Simulation summary

| Compound | Case | Functional | Remark | Zero-point correction to ΔE_r, non-interacting reactants to non-interacting products [eV] |
|---|---|---|---|---|
| Ge(111) with one F bonded to every outermost Ge atom | etch step (*Ge)GeF3 + F(g) → *Ge• + GeF4(g) (F• breaking the last Ge-Ge back bond; once the site has reacted with 2 F2), cell area 1.25 nm² | r2SCAN+rVV10 | an adsorbed atom starts beneath the surface | 0.04 |